Computed values

| Crystal | Space group | System | Theory | Remark | Result |
|---|---|---|---|---|---|
| Zn2VN3 | Imm2 | - | r²SCAN | - | energy of formation -0.59 eV per atom |
| (110)-oriented Pd4CdSi3 surface | Pmn2_1 | - | r²SCAN | - | surface energy 1.04 J/m² |
| CsCuO | I41/acd | - | r²SCAN+U | - | energy above competing phases 14 meV/atom |
| BiIn7Sb2Te6 | C2 | - | r²SCAN | - | net moment 0.00 μB per atom |
| LaAg4Cd8 | I4/mcm | - | GGA-PBEsol | - | volume 21.4 Å³ per atom |
| KGaAl2SnP4 | P3m1 | - | r²SCAN+rVV10 | - | density 3.22 g/cm³; energy above competing phases 31 meV/atom; cohesive energy 3.80 eV/atom |
| NbZn2Ga | P4/mmm | - | r²SCAN | - | shear modulus 89 GPa; Young's modulus 221 GPa |
| KMgCrO4F | Pna2_1 | - | r²SCAN | - | density 2.68 g/cm³; energy above competing phases -1 meV/atom; cohesive energy 4.80 eV/atom |
| pyrite-type magnesium ditelluride | - | - | HSE | - | calculated least direct gap 1.89 eV |
| La2SiO5 | P21/c | - | r²SCAN | - | energy of formation -3.60 eV per atom |
| VSi(BO3)2 | R-3 | - | r²SCAN+U | - | bulk modulus 192 GPa |
| Mg4NiO5 | P6_3/mmc | - | r²SCAN+U | - | density 4.22 g/cm³; energy above competing phases 19 meV/atom |
| AgMgAuSiTe4 | I-4 | temperature: 600, bands: hse06, carriers: electrons, doping: 19 | strained cells' levels (r²SCAN, without spin-orbit coupling) | - | electrons' deformation potential 5.2 eV |
| BaRe4Si4 | I4/m | - | r²SCAN | - | volume 18.0 Å³ per atom |
| (10-12)-oriented Ti2VC3 surface | P6_3/mmc | - | GGA-PBEsol | - | work function 4.96 eV |
| ordered ScSe0.75S0.25 | P-3m1 | - | r²SCAN | - | calculated band gap 0.00 eV |
| KTlPb | P4/nmm | - | r²SCAN | - | net moment 0.00 μB per atom |
| CoAl5Te3O18 | P4_2nm | - | r²SCAN | - | energy of formation -2.18 eV per atom |
| CuCdAuSiTe4 | I-4 | - | HSE06+D3 | - | energy above competing phases 29 meV/atom |
| Sr2CeHfO6 | P21/c | - | r²SCAN | - | bulk modulus 142 GPa |
| RbZnInAs2 | Pnma | wavelength: 940, thickness: 600, diameter: 5, bias: 1.2, gap: HSE06, bands: hse06 | HSE06, with r²SCAN's spin-orbit correction | - | calculated band gap in the photodiode 0.78 eV |
| Ca3CdO4 | I4/mmm | - | r²SCAN | - | bulk modulus 123 GPa |
| GaSbO4 | Cmmm | (100) surface | r²SCAN | - | surface energy 0.64 J/m² |
| Mn8FeGe7N16 | P2 | - | r²SCAN | - | density 5.48 g/cm³; energy above competing phases 28 meV/atom; cohesive energy 4.57 eV/atom; states at Fermi level 0.04 per eV per atom |
| Mg3Si5As6 | R3 | - | r²SCANh | - | net moment 0.00 μB per atom |
| SrMo5O8 | P2_1/c | - | r²SCAN | - | density 7.08 g/cm³; energy above competing phases -74 meV/atom; cohesive energy 5.93 eV/atom |
| PrFeO4 | C2/c | - | r²SCAN | 4f moments left out | net moment 0.00 μB per atom |
| MnFe3Si4 | R3 | j: 1.0, double counting: fixed, bands: r2scan, kelvin: 600 | r²SCAN+DMFT at 600 K with J = 1 eV and a fixed double counting | - | resistivity's change with a tenth of the assumed scattering rate 25 %; paramagnet's electronic thermal conductivity at 600 K by DMFT 5.2 W/(m K) |
| Rb8YBi7O16 | P2 | without spin polarization | r²SCAN | - | volume 21.3 Å³ per atom |
| FeIrSb5Te | C2/m | - | r²SCAN | - | bulk modulus 96 GPa |
| LaGa2AlN4 | P3_121 | - | r²SCAN | - | static permittivity 16.3 |
| MgNiP2O7 | P2_1 | - | r²SCAN+U | - | volume 12.0 Å³ per atom |